Task: estimate the r2SCAN meta-GGA result for monoclinic K<sub>2</sub>Mo<sub>3</sub>O<sub>10</sub> (C2/c).
Answer: band gap pressure coefficient -27.2 meV/GPa, calculated slope of E<sub>g</sub> versus the natural logarithm of volume 0.65 eV, calculated rate of change of the minimum vertical gap with the natural logarithm of volume 0.68 eV and bulk modulus of elasticity 23.9 GPa

Experiment gives BaF2 (P63/mmc) a bulk modulus of 133 GPa (Ni2In type).
Q: What does r2SCAN meta-GGA give for Ni2In-type BaF<sub>2</sub>?
A: The band gap pressure coefficient is -37.3 meV/GPa, the calculated slope of E<sub>g</sub> versus the natural logarithm of volume is 2.17 eV, the calculated rate of change of the minimum vertical gap with the natural logarithm of volume is 2.19 eV and the bulk modulus of elasticity is 58.2 GPa.